Simulation summary

Calculations on the sodium lanthanum sulfide NaLaS2 (I41/amd) (temperature: 300) with Boltzmann equation in PET-MAD, on a structure that the potential relaxed and DFT didn't yield a relative coherence contribution to the lattice thermal conductivity at 300 K (BTE, machine-learned potential) of 4 %, a four-phonon scattering rate normalized to the total rate for heat-carrying phonons at 300 K (BTE with MLP force constants) of 18 % and a phonon mean free path at 50% cumulative lattice thermal conductivity at 300 K (BTE, machine-learning potential) of 76.3 nm.
Calculations on K2Se3 (Cmc21) with r2SCAN, of the electrons alone yield an index of refraction of 2.401 and a Δn of 0.918.
Calculations on NaTlO (P21/m) with r2SCAN+rVV10 yield a pressure coefficient of the mean refractive index of 33.39 10⁻³ per GPa, a max. stress optical coefficient (SOC) of 87.3 per TPa, a maximum acousto-optic figure of merit M_2 for longitudinal waves of 80.04 10⁻¹⁵ s³/kg and a max. Brillouin FOM (n⁷p²/ρv) of 738.9 10⁻⁹ m² s/kg.
Calculations on intermetallic LiNi2Al (Fm-3m) with DFT (r2SCAN) yield a theoretical density of 5.64 g/cm^3, a formation energy with respect to competing phases of 20 meV atom⁻¹, a cohesive energy (E_coh) of 3.98 eV per atom and a total density of states (TDOS) at E_F of 0.34 per eV per atom.